HSE06 hybrid DFT gives tin-site bismuth (BiSn) in rutile stannic oxide (charge 0, spin 1/2, about D2h symmetry, nucleus: Bi with 6 O at 2.16 to 2.18 Å, part of the defect and with the most spin) a net spin on the atom (in its Voronoi cell) of 0.221 electrons, a net s spin on the atom (in its PAW sphere) of 0.263 electrons, a net p spin on the atom (in its PAW sphere) of -0.032 electrons and a net d spin on the atom (in its PAW sphere) of -0.002 electrons.